[r2SCAN meta-GGA] In6GaN7 [R3], -2.4% uniaxial strain along [1-100]: atomic volume = 14.8 Å3/atom
[DFT (PBEsol)] Li2MnSe4Zr [P2/m], spin-unpolarized: atomic volume = 18.1 Å3/atom
[HSE06 hybrid DFT] Ge2Si4Ta3 [C2]: density of states within about 0.2 eV of the Fermi energy = 0.275 states/eV per atom
[r2SCAN meta-GGA] La5Se4S [I4/mmm]: unit-cell parameter a = 4.286 Å, c = 30.37 Å, calculated density = 6.205 g/cm³, average nearest-neighbor distance = 3.003 Å